Simulation summary

Crystal  Symmetry  Theory  E_f [eV/atom]
cubic K3NaO  Pm-3m, cubic  r2SCAN  -0.57